Calculated properties

With PET-OMat-S (machine-learned potential), we obtain for Hg$_{2}$Mg$_{3}$Se$_{3}$Te$_{2}$ (#8) a formation energy per atom of -0.71 eV per atom.
Calculations on Ti3Sn (Cmcm) with PET-OMAD-S (machine-learned potential) yield a formation energy per atom of -0.35 eV per atom.
Calculations on Nb$_{4}$Si$_{4}$Bi$_{3}$Sb (#107) with SG4 (remark: doubtful: it includes the strain energy of another functional's geometry) yield a formation energy per atom of -0.39 eV per atom.
With r2SCAN meta-GGA, we obtain for NbP$_{2}$ (#12) a formation energy per atom of -0.77 eV per atom.
With DFT (PBEsol), we obtain for CsTlSe$_{2}$ (#140) a formation energy per atom of -0.66 eV per atom.
Calculations on AuCu$_{2}$In$_{4}$ (#12) with DFT-LDA yield a formation energy per atom of -0.03 eV per atom.
With AM05, we obtain for Zr$_{4}$FeAg (#124) (remark: doubtful: it includes the strain energy of another functional's geometry) a formation energy per atom of -0.10 eV per atom.
Calculations on Co$_{3}$Zn (#166) with DFT (PBEsol) yield a formation energy per atom of 0.03 eV per atom.
With r2SCAN meta-GGA, we obtain for Zn$_{2}$Mo$_{3}$O$_{8}$ (#186) (remark: doubtful: this method may have relaxed the cell to another structure than the given one) a formation energy per atom of -1.94 eV per atom.
With HSE06+D3(BJ), we obtain for Bi$_{2}$Sb$_{4}$SeTe$_{8}$ (#12) (remark: doubtful: it includes the strain energy of another functional's geometry) a formation energy per atom of -0.17 eV per atom.
With optB86b-vdW, we obtain for Ca$_{2}$GeO$_{4}$ (#70) a formation energy per atom of -2.76 eV per atom.
With AM05, we obtain for Cd2Zn2Hg2S3Se3 (Cm) a formation energy per atom of -0.49 eV per atom.
Calculations on LaYSc2O8 (Cm) with DFT (PBEsol) yield a formation energy per atom of -2.96 eV per atom.
With SOGGA, we obtain for Rh4Cu5 (I4/mmm) (remark: doubtful: it includes the strain energy of another functional's geometry) a formation energy per atom of 0.09 eV per atom.
Calculations on Ta2VC2 (R-3m) with DFT (PBEsol) yield a formation energy per atom of -0.60 eV per atom.
Calculations on ZrRhAg2 (I4/mmm) with r2SCAN meta-GGA yield a formation energy per atom of -0.36 eV per atom.